Calculated properties

Compound  Theory  Remark  Result
gas-phase protolysis MoH2Cp2 + HCOOH → MoH(HCOO)Cp2 + H2  PBE0-D3(BJ)//ωB97X-D3(BJ)  the same calculation in ωB97M-V missed its lab check on transition metals' reaction enthalpies  reaction enthalpy at 298 K -7.0 kJ/mol
gas-phase reaction Al(N(CH3)2)2Cl → AlH(N(CH3)2)Cl + CH3NCH2  rev-vdW-DF2//PBE0-D3(BJ)  not checked against measurements  reaction enthalpy at 298 K 152.2 kJ/mol
metathesis reaction WF6 + SiH2Cl2 → WClF5 + SiH2ClF in the gas phase  ωB97M-V//ωB97X-D3(BJ)  not checked against measurements  reaction enthalpy at 298 K -1.9 kJ/mol; Gibbs energy of reaction at 100 °C and 1 bar -9.0 kJ/mol; Gibbs energy of reaction at 200 °C and 1 bar -10.8 kJ/mol; Gibbs energy of reaction at 300 °C and 1 bar -12.6 kJ/mol; Gibbs energy of reaction at 400 °C and 1 bar -14.4 kJ/mol
gas-phase reaction Zr(NEt2)(OMe)3 → ZrH(OMe)3 + EtN=CHMe  CCSD(T)//PBE0-D3(BJ)  not checked against measurements  reaction enthalpy at 298 K 171.4 kJ/mol
the gas-phase protolysis AlF3 + HN(CH3)2 → Al(N(CH3)2)F2 + HF  r2SCAN-D4//ωB97X-D3(BJ)  -  reaction enthalpy at 298 K 80.4 kJ/mol
gas-phase reaction Ta((CH3)3CN)(N(CH3)2)3 + CH3OH → Ta((CH3)3CNH)(N(CH3)2)3(CH3O)  PW6B95-D3(BJ)//ωB97X-D3(BJ)  not checked against measurements  reaction enthalpy at 298 K -102.3 kJ/mol
gas-phase reaction WF4 + H2 → WHF3 + HF  CCSD(T)//PBE0-D3(BJ)  not checked against measurements  reaction enthalpy at 298 K 116.7 kJ/mol
gas-phase abstraction Pt(MeCp)(CH3)3 + CH3 → Pt(MeCp)(CH2)(CH3)2 + CH4  r2SCAN-D4//ωB97X-D3(BJ)  the same calculation in ωB97M-V missed its lab check on transition metals' reaction enthalpies  reaction enthalpy at 298 K -25.2 kJ/mol